Within r²SCAN+D3(BJ)-ATM, Sr2ZnO2Br2 [C2/m] (-0.5% biaxial strain in the (100) plane) is found to have an average ε∞ of 3.513 and a polarization-averaged long-wavelength refractive index of 1.874.
Ga2AlN2Sb [Cm, no. 8] was studied in LDA, where its cell volume per atom equals 14.9 Å3/atom.
Within r2SCAN, CaMg4Ge3 [P4/mmm, no. 123] is found to have a formation energy from the elements of -0.42 eV atom⁻¹.
Within rigid-ion Morse (force field), Mg2SiO4 (dimagnesium silicate) [P-3m1, no. 164] (+2% biaxial strain in the (0001) plane) is found to have an E_strain of 5.188 meV per atom and an average in-plane normal stress (+ tensile, − compressive) of 3.685 GPa.
Within r2SCAN, La3Zn2Ga [P4/mmm, no. 123] (+0.75% biaxial strain in the (100) plane) is found to have a frequency of the lowest Γ-point optical mode (negative values denote imaginary frequencies) of 57.87 cm⁻¹.
Ca2HfSnO6 [C2/m] (on the lattice of Sr2HfSnO6) was studied in PBEsol0, where its calculated E_gap equals 5.96 eV.
Within optB88-vdW, HfV2N [P4/nmm, no. 129] (on the lattice of HfTa2N) is found to have a calculated E_gap of 0.00 eV.
WRu [Pm-3m] (on the lattice of TiRu) was studied in LDA, where its electronic density of states near the Fermi level (within about 0.2 eV) equals 1.949 states/eV per atom and its average band velocity magnitude at EF equals 3.546 10⁵ m/s.